Computed values

We ran RPBE//r2SCAN+rVV10 on the etch step (*Ge)SiHCl2 + H2O(g) → *GeH + SiHCl2(OH)(g) (H2O breaking the last Si-Ge back bond) on Ge(111), with one H on each top Ge atom (1.25 nm² cell) (remark: r2SCAN+rVV10 missed its lab check on barriers) and found that its activation barrier (from the adsorbed state) is 1.23 eV, its transition-state energy (relative to the separated reactants) is 1.29 eV, its reverse barrier (from the adsorbed products) is 1.92 eV and its overall barrier (largest rise from any state to a later one, desorption included) is 1.29 eV.
We ran HSE06-D3(BJ)//r2SCAN+rVV10 on the etch step (*O)2Si(OH)2 + HF(g) + HF(g) → (*O)2SiF(OH) + HF(g) + H2O(g) (HF replacing OH, with a second HF as the proton's relay) on hydroxylated (0001) surface of α-quartz SiO$_{2}$ with 9.7 geminal silanol groups nm⁻² (periodic surface cell, 1.44 nm² in area) (remark: r2SCAN+rVV10 missed its lab check on barriers) and found that its activation barrier (from the adsorbed state) is 0.99 eV.
When the etch step (*N)2(*NH)SiF + CHF3(g) → (*N)2SiF2 + *NH(CHF2) (CHF3 breaking the Si-N back bond (to *NH)) on a-Si$_{3}$N$_{4}$ (4.3 F nm⁻², 4.3 NH nm⁻²) (at the Si atom initially bonded to one F (1.59 Å) and three N (1.69, 1.80, 1.84 Å), 1.69 Å bond cleaved, 1.16 nm² surface cell) is calculated with HSE06-D3(BJ)//r2SCAN+rVV10 (remark: r2SCAN+rVV10 missed its lab check on barriers; a state is metallic, and so sensitive to the k-mesh; a structure isn't fully relaxed; its edge-sharing tetrahedra may be unusually reactive; its electronic state is in doubt; one patch of a glass that a learned potential made; one site of one small amorphous model; other bonds change too; the surface is metastable, as it has a lower form), the activation barrier (from the adsorbed state) is 2.61 eV, the transition-state energy (relative to the separated reactants) is 2.30 eV, the reverse barrier is 4.74 eV and the overall barrier (largest rise from any state to a later one) is 2.61 eV.
When the etch step F(g) → F (on the site's own Si), with none of the surface's bonds parted (the first reaction of F• near the Si-Si back bond of (*Si)3SiBr) on Si(111) with one Br bonded to every outermost Si atom (periodic surface cell, 1.15 nm² in area) is calculated with r2SCAN+rVV10 (remark: this method missed its lab check on barriers; a barrierless path may exist; another bond may react more easily; its electronic state is in doubt; semilocal DFT tends to lower or remove radicals' barriers; the etchant has already bound at the start; the saddle may be that of another motion), the activation barrier (from the start of the path) is 0.26 eV and the transition-state energy (relative to the separated reactants) is -2.27 eV.
We ran HSE06-D3(BJ)//r2SCAN+rVV10 on the etch step (*GeH)(*Si)2Si(OH) + HF(g) → (*GeH)(*Si)SiF(OH) + *SiH (HF breaking the Si-Si back bond) on Si$_{0.5}$Ge$_{0.5}$(100) with an Si-OH and an Ge-H end to every dimer, on alternate sides of the row (initial-state d(Si–O) = 1.66 Å, d(Si–Si) = 2.35, 2.37 Å, d(Si–Ge) = 2.47 Å, 1.22 nm² surface cell) (remark: r2SCAN+rVV10 missed its lab check on barriers; one random arrangement of the alloy) and found that its activation barrier (from the adsorbed state) is 1.88 eV, its transition-state energy (relative to the separated reactants) is 1.25 eV and its reverse barrier is 2.07 eV.
We ran ωB97M-V//r2SCAN+rVV10 on the reaction Ga(C2H5)3(g) + H* → Ga(C2H5)2* + C2H6(g) (exchange with a surface group; the molecule's C atom bonds to the surface group's H atom, and the rest of the molecule stays on the surface) at a surface P atom on H:GaP(001)-2×2 (every dimer bearing a single H, lateral cell area of 1.18 nm²) (remark: not checked against measurements) and found that its activation barrier (from the adsorbed state) is 1.15 eV, its transition-state energy (relative to the separated reactants) is -0.13 eV and its reverse barrier (from the adsorbed products) is 1.37 eV.
We ran RPBE//r2SCAN+rVV10 on the reaction H* + H* → H2(g) (recombinative desorption) at facing atoms of two dimer rows (Ge-H and Sn-H) on H-covered Ge(001)-2×1 (slab model with a 2.56 nm² lateral cell) (remark: r2SCAN+rVV10 missed its lab check on barriers) and found that its activation barrier is 1.40 eV and its reverse barrier (from the adsorbed products) is 0.35 eV.